Computed values

Within DFT (PBEsol), Cd₅SeTe₄ (R3m) (under biaxial strain of -3% in the (0001) plane) (remark: without LO-TO splitting) is found to have a highest Γ-point phonon frequency of 189 cm-1. Within r2SCAN meta-GGA, full-Heusler TiFe₂Ge (Fm3̄m) (lattice fixed to that of TiFe₂Si) (remark: without LO-TO splitting) is found to have a highest Γ-point phonon frequency of 331 cm-1. Within DFT (PBEsol), Ti3Ir2Pt (P4/mmm) (-1.2% biaxial strain in the (001) plane) (remark: without LO-TO splitting) is found to have a highest Γ-point phonon frequency of 298 cm-1. zirconium chloride (I4̄2m) (2 GPa) was studied in rVV10 (remark: without LO-TO splitting), where its highest Γ-point phonon frequency equals 401 cm-1.